Simulation summary

crystal & space group & system & functional & remark & result \\
\hline
α-quartz SiO2 & P3221 & vacancy of O next to a vacancy of O, net spin 0 μB at charge 0 and 1 μB at charge -1, in a metastable form at charge 0 & HSE06 + one-dimensional multiphonon theory & such values missed their lab check badly, and real capture can be far faster & σ_n (direct multiphonon, 300 K, q = 0) 9.6e-15 cm²; σ_n (direct multiphonon, 150 K, q = 0) 1.3e-14 cm²; σ_n (direct multiphonon, 450 K, q = 0) 7.8e-15 cm²; direct multiphonon electron capture coefficient at 300 K for the defect in charge state 0 1.6e-07 cm³/s; activation energy of the electron capture cross-section near 300 K, charge state 0 -0.01 eV \\
anatase TiO₂ & I4₁/amd, #141 & magnesium substitutional on titanium, net spin 1 μB at charge -1 and 0 μB at charge -2 & r2SCAN + one-dimensional multiphonon theory with HSE06 coupling & one charge is never the lowest (negative U); the host also self-traps holes; from an extrapolated curve; such values missed their lab check badly, and real capture can be far faster & direct multiphonon hole capture cross-section at 300 K, charge state -2 1.1e-15 cm² \\
ordered Hf₀.₅Zr₀.₅O₂ & Pc, #7 & rhodium substitutional on hafnium, net spin 2 μB at charge +1 and 1 μB at charge 0 & HISS + one-dimensional multiphonon theory with HSE06 coupling & the host also self-traps holes; from an extrapolated curve; near or past the s-wave limit, so it only shows fast capture; such values missed their lab check badly, and real capture can be far faster & direct multiphonon hole capture cross-section at 300 K, charge state 0 1.6e-14 cm² \\
4H-SiC & P63mc & B on C's site next to interstitial H, on the quasi-cubic site of C, net spin 1 μB at charge -1 and 0 μB at charge -2 & HSE06 + one-dimensional multiphonon theory & one charge is never the lowest (negative U); the pair isn't bound at some charges; one vibration describes it poorly; such values missed their lab check badly, and real capture can be far faster & σ_n (direct multiphonon, 300 K, q = -1) 4.4e-19 cm²; σ_n (direct multiphonon, 150 K, q = -1) 2.8e-20 cm²; σ_n (direct multiphonon, 450 K, q = -1) 2.5e-18 cm²; direct multiphonon electron capture coefficient at 300 K for the defect in charge state -1 8.6e-12 cm³/s; activation energy of the electron capture cross-section near 300 K, charge state -1 0.12 eV \\
GaN & - & fluorine substitutional on nitrogen neighboring a scandium substitutional on gallium, net spin 0 μB at charge +2 and 1 μB at charge +1 & HISS + one-dimensional multiphonon theory with HSE06 coupling & one charge is never the lowest (negative U); one vibration describes it poorly; such values missed their lab check badly, and real capture can be far faster & direct multiphonon hole capture cross-section at 300 K, charge state +1 6.5e-24 cm² \\
orthorhombic Si₂N₂O & Cmc2₁, #36 & copper substitutional on silicon, net spin 1 μB at charge -2 and 0 μB at charge -3 & r2SCAN + one-dimensional multiphonon theory with HSE06 coupling & the repulsion is overstated; depends on where the coupling is taken; such values missed their lab check badly, and real capture can be far faster & σ_n (direct multiphonon, 300 K, q = -2) 9.4e-21 cm² \\
bixbyite In2O3 & Ia-3 & As on O's site, net spin 1 μB at charge +2 and 0 μB at charge +1 & DD-r2SCAN + one-dimensional multiphonon theory with HSE06 coupling & it has rearranged away from the named sites; one charge is never the lowest (negative U); other routes probably dominate; such values missed their lab check badly, and real capture can be far faster & σ_n (direct multiphonon, 300 K, q = +2) 3.7e-16 cm² \\
ZnO & - & phosphorus substitutional on oxygen, net spin 0 μB at charge +5 and 1 μB at charge +4, in a metastable form at charge +5 & HSE06 + one-dimensional multiphonon theory & it has rearranged away from the named sites; the same atoms are lower as another defect; one charge is never the lowest (negative U); an unsure charge correction; from an extrapolated curve; near or past the s-wave limit, so it only shows fast capture; such values missed their lab check badly, and real capture can be far faster & σ_n (direct multiphonon, 300 K, q = +5) 1.2e-11 cm²; σ_n (direct multiphonon, 150 K, q = +5) 1.7e-11 cm²; σ_n (direct multiphonon, 450 K, q = +5) 9.6e-12 cm²; direct multiphonon electron capture coefficient at 300 K for the defect in charge state +5 0.00029 cm³/s; activation energy of the electron capture cross-section near 300 K, charge state +5 -0.01 eV \\
monoclinic Ga₂O₃ & - & calcium substitutional on gallium neighboring an interstitial hydrogen atom, on the Ga site with 6 O neighbours at a mean 2.00 Å, net spin 1 μB at charge +1 and 0 μB at charge 0 & HSE06 + one-dimensional multiphonon theory & the host also self-traps holes; from an extrapolated curve; near or past the s-wave limit, so it only shows fast capture; such values missed their lab check badly, and real capture can be far faster & direct multiphonon hole capture cross-section at 300 K, charge state 0 4.8e-15 cm²; direct multiphonon hole capture cross-section at 150 K, charge state 0 3.8e-15 cm²; direct multiphonon hole capture cross-section at 450 K, charge state 0 5.8e-15 cm²; hole capture coefficient C_p at 300 K by direct multiphonon capture, initial charge state 0 2.9e-08 cm³/s; apparent activation energy E_σ for hole capture at charge 0, from the cross-section near 300 K 0.01 eV \\
diamond cubic Si & Fd-3m & Au on Si's site next to interstitial Cr, net spin 2 μB at charge +1 and 3 μB at charge 0 & r2SCAN + one-dimensional multiphonon theory with HSE06 coupling & may be a broken-symmetry spin state; from an extrapolated curve; other routes probably dominate; such values missed their lab check badly, and real capture can be far faster & direct multiphonon hole capture cross-section at 300 K, charge state 0 9.7e-15 cm² \\
rhombohedral LaAlO₃ & R-3c, #167 & iron substitutional on aluminum, net spin 5 μB at charge 0 and 4 μB at charge -1 & HSE06 + one-dimensional multiphonon theory & from an extrapolated curve; other routes probably dominate; depends on where the coupling is taken; such values missed their lab check badly, and real capture can be far faster & σ_n (direct multiphonon, 300 K, q = 0) 6.3e-19 cm²; σ_n (direct multiphonon, 150 K, q = 0) 4.1e-19 cm²; σ_n (direct multiphonon, 450 K, q = 0) 1.1e-18 cm²; direct multiphonon electron capture coefficient at 300 K for the defect in charge state 0 9.7e-12 cm³/s; activation energy of the electron capture cross-section near 300 K, charge state 0 0.03 eV \\
AlN & - & cobalt substitutional on aluminum, net spin 5 μB at charge +1 and 4 μB at charge 0 & HISS + one-dimensional multiphonon theory with HSE06 coupling & other routes probably dominate; such values missed their lab check badly, and real capture can be far faster & direct multiphonon hole capture cross-section at 300 K, charge state 0 2.8e-18 cm² \\
monoclinic InGaZnO₄ & P2/m, #10 & interstitial fluorine atom neighboring an interstitial fluorine atom, with its cations ordered, net spin 1 μB at charge -1 and 0 μB at charge -2, in a metastable form at charge -2 & HISS + one-dimensional multiphonon theory with HSE06 coupling & one charge is never the lowest (negative U); other routes probably dominate; such values missed their lab check badly, and real capture can be far faster & σ_n (direct multiphonon, 300 K, q = -1) 5.4e-18 cm² \\
GaAs & - & fluorine substitutional on arsenic, net spin 1 μB at charge +1 and 0 μB at charge 0 & r2SCAN + one-dimensional multiphonon theory with HSE06 coupling & one charge is never the lowest (negative U); it has rearranged away from the named sites; one vibration describes it poorly; such values missed their lab check badly, and real capture can be far faster & direct multiphonon hole capture cross-section at 300 K, charge state 0 9.1e-18 cm² \\
alpha-Al₂O₃ & R-3c, #167 & technetium substitutional on aluminum, net spin 1 μB at charge +3 and 2 μB at charge +2 & HISS + one-dimensional multiphonon theory with HSE06 coupling & the repulsion is overstated; depends on where the coupling is taken; such values missed their lab check badly, and real capture can be far faster & direct multiphonon hole capture cross-section at 300 K, charge state +2 1.7e-23 cm² \\
diamond-cubic Ge & Fd-3m & Bi on Ge's site next to C on Ge's site, net spin 1 μB at charge 0 and 0 μB at charge -1 & HISS + one-dimensional multiphonon theory with HSE06 coupling & from an extrapolated curve; such values missed their lab check badly, and real capture can be far faster & σ_n (direct multiphonon, 300 K, q = 0) 3.6e-14 cm² \\